LDA gives a two-dimensional structure of Sb2Se2Te (biaxial strain ε∥ = -0.8%) a mean distance to the closest neighbouring atom of 2.871 Å, a thickness excluding van der Waals radii of 6.957 Å, a smallest first-neighbour distance of antimony of 2.770 Å and a d_max from Sb to its first coordination shell of 2.957 Å.
PBE predicts that rhombohedral Sr3Au2 (R-3) (sheared by +2.25% between the [0001] and [11-20] axes) has a mean distance to the closest neighbouring atom of 3.219 Å, a smallest first-neighbour distance of gold of 3.169 Å and a d_max from Au to its first coordination shell of 3.683 Å.
PBE+D3(BJ) predicts that orthorhombic MoReS4 (Pmma) (+3% [010] uniaxial strain, lateral dimensions fixed) has a mean distance to the closest neighbouring atom of 2.388 Å, a smallest first-neighbour distance of sulfur of 2.367 Å and a d_max from S to its first coordination shell of 2.433 Å.
PBEsol gives Co3Cu2 (P-3m1) (+3.6% uniaxial strain along [0001], other dimensions held) a mean distance to the closest neighbouring atom of 2.457 Å, a smallest first-neighbour distance of cobalt of 2.441 Å and a d_max from Co to its first coordination shell of 2.595 Å.
PBEsol predicts that rhombohedral Sn4S7Se (R3m) (+2.4% [11-20] uniaxial strain, lateral dimensions fixed) has a mean distance to the closest neighbouring atom of 2.585 Å, a smallest first-neighbour distance of selenium of 2.693 Å and a d_max from Se to its first coordination shell of 2.709 Å.
r²SCAN+D3(BJ) predicts that 1T-TiSe2 (+2% (0001) biaxial strain, out-of-plane dimension fixed) has a mean distance to the closest neighbouring atom of 2.564 Å, a smallest first-neighbour distance of titanium of 2.564 Å and a d_max from Ti to its first coordination shell of 2.564 Å.
PBEsol gives tetragonal ScVZn2 (P4/mmm) (in the ScVCu2 lattice) a mean distance to the closest neighbouring atom of 2.626 Å and a ⟨dNN⟩ (Zn site, 13-fold coordination) of 2.806 Å.
PBE predicts that CoTi (Pm-3m) (on the lattice of CoFe) has a mean distance to the closest neighbouring atom of 2.464 Å and a ⟨dNN⟩ (Ti site, 8-fold coordination) of 2.464 Å.
PBE+D3(BJ) gives rhombohedral GeCrTe3 (R-3) (+2% (0001) biaxial strain, out-of-plane dimension fixed) a mean distance to the closest neighbouring atom of 2.611 Å, a smallest first-neighbour distance of tellurium of 2.628 Å and a d_max from Te to its first coordination shell of 2.764 Å.
r2SCAN predicts that monoclinic CuGaW2O8 (C2/c) (+2% (100) biaxial strain, out-of-plane dimension fixed) has a mean distance to the closest neighbouring atom of 1.895 Å, a smallest first-neighbour distance of tungsten of 1.813 Å and a d_max from W to its first coordination shell of 2.220 Å.
PBEsol gives monoclinic Fe2PdNiB2 (Cm) (sheared by +6.75% between the [100] and [010] axes) a mean distance to the closest neighbouring atom of 2.086 Å, a smallest first-neighbour distance of nickel of 2.050 Å and a d_max from Ni to its first coordination shell of 2.146 Å.
PBE gives rhombohedral SnGe3 (R3m) (sheared by +1.5% between the [0001] and [1-100] axes) a mean distance to the closest neighbouring atom of 2.546 Å, a smallest first-neighbour distance of germanium of 2.493 Å and a d_max from Ge to its first coordination shell of 2.692 Å.
r2SCAN gives cubic Zn3As2 (Pn-3m) (in the Zn3P2 lattice) a mean distance to the closest neighbouring atom of 2.445 Å and a ⟨dNN⟩ (As site, 6-fold coordination) of 2.445 Å.
PBE predicts that LiNbO3-type ZnTiO3 (R3c) (+1.5% [1-100] uniaxial strain, lateral dimensions fixed) has a mean distance to the closest neighbouring atom of 1.905 Å, a smallest first-neighbour distance of titanium of 1.865 Å and a d_max from Ti to its first coordination shell of 1.878 Å.
r2SCAN gives Ba2SrTi3O9 (Cmmm) (+1.6% uniaxial strain along [100], other dimensions held) a mean distance to the closest neighbouring atom of 2.151 Å, a smallest first-neighbour distance of oxygen of 1.984 Å and a d_max from O to its first coordination shell of 2.024 Å.
PBE predicts that Ta4NbHfC4 (C2/m) (on the lattice of Ta4NbVC4) has a mean distance to the closest neighbouring atom of 2.168 Å and a ⟨dNN⟩ (Hf site, 6-fold coordination) of 2.255 Å.